Calculated properties

Cs2NaGeSb2 in Ibam / r2SCAN+rVV10 / partial DOS of Ge 4s states at EF per eV and Ge atom 0.30 / partial DOS of Ge 4p states at EF per eV and Ge atom 0.068 / partial DOS of Sb 5s states at EF per eV and Sb atom 0.004 / partial DOS of Sb 5p states at EF per eV and Sb atom 0.46
CrSiS3 in R-3 / r2SCAN+rVV10 shifted to the HSE06 gap / RI (long-wavelength limit) 2.72 / high-frequency relative permittivity 7.38 / refractive index at 589 nm 2.99 / birefringence in the long-wavelength limit 0.294 / refractive-index anisotropy at 589 nm 0.395 / lowest photon energy with direct absorption coefficient α_dir ≥ 1 μm⁻¹ 2.53 eV
Er2Mo3Si4 in P21/c / r2SCAN / imaginary part of the interband dielectric function at 0.5 eV 69 / imaginary part of the interband dielectric function at 0.75 eV 36 / imaginary part of the interband dielectric function at 1 eV 31 / imaginary part of the interband dielectric function at 1.25 eV 28 / imaginary part of the interband dielectric function at 1.5 eV 22 / imaginary part of the interband dielectric function at 2 eV 19
NbIr3Ga2 in P4/mmm / r2SCAN / DOS(EF) (with SOC) 0.28 per eV per atom